Calculated properties

ordered ZnSe$_{0.5}$Te$_{0.5}$ (P$\bar{4}$m2), +1% uniaxial strain along [001] / GGA-PBEsol / mean lateral strain ε$_{lat}$ -0.368 %
Ti$_2$CSn MAX phase, +1% uniaxial strain along [0001] / GGA-PBEsol / mean lateral strain ε$_{lat}$ -0.207 %
ordered Mg$_{0.5}$Zn$_{0.5}$O (P$\bar{6}$m2), -1% uniaxial strain along [1-100] / GGA-PBEsol / mean lateral strain ε$_{lat}$ 0.396 %
CdAs2O6 (P-31m), +0.75% uniaxial strain along [0001] / GGA-PBEsol / mean lateral strain ε$_{lat}$ -0.121 %
tetragonal CaC$_2$, +3% uniaxial strain along [110] / r²SCAN / mean lateral strain ε$_{lat}$ -0.353 %
anti-La2O3-type Mg$_3$Sb$_2$, -1% uniaxial strain along [11-20] / GGA-PBEsol / mean lateral strain ε$_{lat}$ 0.325 %
hexagonal HfB$_2$, -0.8% uniaxial strain along [0001] / GGA-PBEsol / mean lateral strain ε$_{lat}$ 0.156 %
Ti$_2$CGe MAX phase (P6$_3$/mmc), +1.5% uniaxial strain along [0001] / GGA-PBEsol / mean lateral strain ε$_{lat}$ -0.393 %
ordered In$_{0.5}$Ga$_{0.5}$N (R3m), +3% uniaxial strain along [0001] / GGA-PBEsol / mean lateral strain ε$_{lat}$ -0.669 %
Ge$_2$SiC (P$\bar{4}$m2), -2% uniaxial strain along [001] / r²SCAN / mean lateral strain ε$_{lat}$ 0.549 %
2H-NbLiS$_2$, -1.5% uniaxial strain along [0001] / GGA-PBEsol / mean lateral strain ε$_{lat}$ 0.257 %
GaAlP2 (P3m1), +2% uniaxial strain along [0001] / GGA-PBEsol / mean lateral strain ε$_{lat}$ -0.365 %